{"compound": "O2Zr", "space_group": "Pca21", "system": "(010) biaxial strain, ε∥ = +3%, ε⊥ = 0", "experiment": "unstrained O2Zr (phase not stated): refractive index 2.1 (at 633 nm)", "method": "HSE06+BSE", "Eb^exc of the direct-exciton ground state [eV]": 0.549, "real part of the complex refractive index at 589 nm with excitonic effects": 2.326}
{"compound": "MgO7Si2Ti", "space_group": "C2", "method": "HSE06+BSE", "Eb^exc of the direct-exciton ground state [eV]": 1.291, "EX (lowest bright state) [eV]": 3.741, "E_onset (α = 10 μm⁻¹) [eV]": 4.072, "power reflection coefficient at 589 nm [%]": 10.75, "n at 589 nm": 1.976}